| crystal | space group | case | functional | remark | result |
|---|---|---|---|---|---|
| tetragonal PbCdF4 | P4/mmm | at a pressure of 15 GPa | hybrid DFT (HSE06) | - | cell volume per atom 13 A^3/atom |
| trigonal Ba2SnTe3 | P-3m1 | - | DFT (LDA) | - | isotropic shear modulus μ (Hill approximation) 20.78 GPa; E_VRH 53.66 GPa; C11 68.27 GPa; C12 21.26 GPa; C13 36.41 GPa |
| Ta2CrRu | P4/mmm | - | hybrid DFT (HSE06) | without LO-TO splitting | highest Γ-point phonon frequency 319 cm-1 |
| Ca3HfMn2O9 | P-3m1 | on the lattice of Sr3HfMn2O9 | DFT (r2SCAN) | doubtful | electron band mass 0.63 m_0 |